a-B60H33C7 (density 1.481 g/cm³); r²SCAN+rVV10 (remark: a learned potential made the glass; the alloy has partly unmixed); pressure P: -0.2 GPa
a-B74N26 (at.%, density 3.061 g/cm³); r²SCAN+rVV10 (remark: a learned potential made the glass; the glass is under strong stress); pressure P: 16.5 GPa
a-Si67C33 (density 2.376 g/cm³); r²SCAN+rVV10 (remark: a learned potential made the glass); pressure P: -6.3 GPa
a-Si75C17O8 (at.%, density 2.451 g/cm³); r²SCAN+rVV10 (remark: a learned potential made the glass); pressure P: -2.9 GPa
a-Si65H35 (density 2.146 g/cm³); r²SCAN+rVV10 (remark: a learned potential made the glass); pressure P: 5.4 GPa
a-C64Si36 (density 2.043 g/cm³); r²SCAN+rVV10 (remark: a learned potential made the glass); pressure P: -3.0 GPa
a-B37N31Si17H15 (density 2.636 g/cm³); r²SCAN+rVV10 (remark: a learned potential made the glass); pressure P: 6.9 GPa
a-Si89H11 (density 2.263 g/cm³); r²SCAN+rVV10 (remark: a learned potential made the glass); pressure P: 2.2 GPa
amorphous B46H27N27 at 2.363 g/cm³; r²SCAN+rVV10 (remark: a learned potential made the glass; the glass is under strong stress); pressure P: 10.4 GPa
a-C63Si37 (density 2.143 g/cm³); r²SCAN+rVV10 (remark: a learned potential made the glass); pressure P: -4.7 GPa
a-Si53B34H13 (density 2.191 g/cm³); r²SCAN+rVV10 (remark: a learned potential made the glass); pressure P: 0.1 GPa
a-Si73H27 (density 2.090 g/cm³); r²SCAN+rVV10 (remark: a learned potential made the glass); pressure P: 2.3 GPa
a-C56H44 (density 1.587 g/cm³); r²SCAN+rVV10 (remark: a learned potential made the glass); pressure P: 3.0 GPa
a-Si39N36C25 (density 3.017 g/cm³); r²SCAN+rVV10 (remark: a learned potential made the glass); pressure P: 1.1 GPa
a-Si40N35H25 (density 2.564 g/cm³); r²SCAN+rVV10 (remark: a learned potential made the glass); pressure P: 3.3 GPa
a-Si66N26C8 (density 2.588 g/cm³); r²SCAN+rVV10 (remark: a learned potential made the glass); pressure P: -2.8 GPa
a-Si81H7N7C5 (density 2.258 g/cm³); r²SCAN+rVV10 (remark: a learned potential made the glass); pressure P: -1.2 GPa
a-Si50C36N14 (density 2.302 g/cm³); r²SCAN+rVV10 (remark: a learned potential made the glass); pressure P: -9.3 GPa
a-B45N45H10 (density 3.070 g/cm³); r²SCAN+rVV10 (remark: a learned potential made the glass; the glass is under strong stress); pressure P: 15.7 GPa
amorphous Si43N27C21H9 at 2.811 g/cm³; r²SCAN+rVV10 (remark: a learned potential made the glass); pressure P: -5.3 GPa
a-C35Si35B30 (density 2.308 g/cm³); r²SCAN+rVV10 (remark: a learned potential made the glass); pressure P: -6.5 GPa
a-C54Si46 (density 2.572 g/cm³); r²SCAN+rVV10 (remark: a learned potential made the glass; the glass is under strong stress); pressure P: -12.4 GPa
a-B66C8N26 (at.%, density 3.087 g/cm³); r²SCAN+rVV10 (remark: a learned potential made the glass; the glass is under strong stress); pressure P: 17.3 GPa
a-C63B32H5 (density 2.732 g/cm³); r²SCAN+rVV10 (remark: a learned potential made the glass; the glass is under strong stress); pressure P: 10.7 GPa